{"formula": "Zn2Ti2SnO7", "sg": "Cmcm", "xc": "r2SCAN shifted to the HSE06 gap", "n (E ∥ a, λ = 589 nm)": 2.15, "refractive index along the b axis at 589 nm": 2.11, "refractive index at 589 nm for light polarized along c": 2.27}
{"formula": "monoclinic Cs2CdO2", "sg": "C2/m", "xc": "r2SCAN+rVV10 shifted to the HSE06 gap", "refractive index along the b axis at 589 nm": 1.81, "RI at 589 nm (vibration direction 29° from a)": 1.91, "principal refractive index at 589 nm (axis inclined 59° to c)": 2.08}
{"formula": "Ca2AsCl", "sg": "C2/c", "xc": "r2SCAN+rVV10 shifted to the HSE06 gap", "RI at 589 nm (vibration direction 15° from a)": 2.57, "refractive index along the b axis at 589 nm": 2.64, "principal refractive index at 589 nm (axis inclined 20° to c)": 2.78}
{"formula": "Cs3Sr2Br7", "sg": "I4/mmm", "xc": "r2SCAN+rVV10 shifted to the HSE06 gap", "n(E ⊥ c) at 589 nm": 1.68, "refractive index at 589 nm for light polarized along c": 1.69}
{"formula": "orthorhombic Ca3Sn2O7", "sg": "Cmcm", "xc": "r2SCAN shifted to the HSE06 gap", "n (E ∥ a, λ = 589 nm)": 1.92, "refractive index along the b axis at 589 nm": 1.92, "refractive index at 589 nm for light polarized along c": 1.89}
{"formula": "NaLiInF5", "sg": "C2/c", "xc": "r2SCAN shifted to the HSE06 gap", "principal refractive index at 589 nm (axis inclined 4° to c)": 1.39, "refractive index along the b axis at 589 nm": 1.40, "refractive index at 589 nm nearly parallel to a*": 1.41}
{"formula": "monoclinic BaBi2Ga2O7", "sg": "C2", "xc": "r2SCAN shifted to the HSE06 gap", "refractive index at 589 nm normal to the ab plane": 1.92, "n (E ∥ a, λ = 589 nm)": 2.02, "refractive index along the b axis at 589 nm": 2.02}
{"formula": "wurtzite copper(I) iodide", "sg": "P6_3mc", "xc": "r2SCAN+rVV10 shifted to the HSE06 gap", "n(E ⊥ c) at 589 nm": 2.40, "refractive index at 589 nm for light polarized along c": 2.43, "lab value": "CuI (F-43m): refractive index 2.321 (at 632.8 nm); CuI (marshite, F-43m): refractive index 2.345 (at 589 nm)"}